Formula & Space group & System & Theory & Result \\
\hline
SnWO5 & Pm, monoclinic & +1% biaxial strain parallel to (001) & PET-OMat-S (machine-learned potential) & E(ε) − E(0) 2.547 meV atom⁻¹; average in-plane normal stress (+ tensile, − compressive) 2.849 GPa \\
ordered Hf0.5Zr0.5O2 & P21, monoclinic & +0.8% biaxial strain parallel to (100) & PBE & E(ε) − E(0) 1.630 meV atom⁻¹; average in-plane normal stress (+ tensile, − compressive) 3.003 GPa \\
V3TaNb2C6 & P-6, hexagonal & +1.2% shear deformation between [11-20] and [1-100] & MACE-MPA-0 (machine-learned potential) & E(ε) − E(0) 0.242 meV atom⁻¹; tangential stress 0.555 GPa \\
TaVN2 & P-6, hexagonal & uniaxial strain ε = -0.75% along [1-100] & SevenNet-0 (machine-learned potential) & E(ε) − E(0) 0.086 meV atom⁻¹; uniaxial stress σ (positive in tension) -0.448 GPa \\
2H-GaAs & - & uniaxial strain ε = -1.5% along [11-20] & revPBE & E(ε) − E(0) 1.876 meV atom⁻¹; uniaxial stress σ (positive in tension) -1.514 GPa \\
NbSe2 & - & 2D form, uniaxial strain of +1% in the sheet plane, transverse to the shortest primitive vector & MACE-MPA-0 (machine-learned potential) & E(ε) − E(0) 0.737 meV atom⁻¹; uniaxial stress (tension positive) 0.669 N/m \\
zinc blende InBi & - & -1.6% biaxial strain parallel to (110) & PET-OMat-S (machine-learned potential) & E(ε) − E(0) 2.949 meV atom⁻¹; average in-plane normal stress (+ tensile, − compressive) -0.814 GPa \\
ordered CdS0.75Se0.25 & R3m, rhombohedral & +2% biaxial strain parallel to (0001), zero out-of-plane strain & Stillinger-Weber (force field) & E(ε) − E(0) 9.082 meV atom⁻¹; average in-plane normal stress (+ tensile, − compressive) 2.751 GPa \\